DFT results

Task: estimate the r2SCAN+rVV10 result for NaAuC2N2 in R-3, no. 148 (at p = 2.5 GPa).
Answer: volume 15.3 Å3/atom

Task: estimate the DFT (PBEsol) result for Y6ScAlN8 in C2/m, no. 12 (+1% isotropic strain within the (001) plane).
Answer: volume 13.4 Å3/atom

Task: estimate the DFT (PBE) result for Ti3Nb2C2N3 in R3m, no. 160 (+2.25% isotropic strain within the (0001) plane).
Answer: volume 10.6 Å3/atom

Task: estimate the DFT (r2SCAN) result for NbW in Pm-3m, no. 221.
Answer: volume 16.8 Å3/atom